Calculated properties

Calculations on Ta2TiSi2C5 in P3m1 (-1.5% biaxial strain in the (11-20) plane) with r²SCAN yield a strain normal to the (11-20) plane of 1.239 %.